r2SCAN meta-GGA gives La$_4$Fe (Fdd2) a worst-axis resistivity scaling figure of merit ρ$_0$ × λ of 42.4 ×10⁻¹⁶ Ω m² and a current spin polarization of 28 %. r2SCAN+rVV10 predicts that Tl2PaSn2S6 (C2/m) has a spectral reflectance R(λ) at 450 nm of 34 %, a spectral reflectance R(λ) at 550 nm of 25 %, a spectral reflectance R(λ) at 633 nm of 29 % and a spectral reflectance R(λ) at 650 nm of 29 %.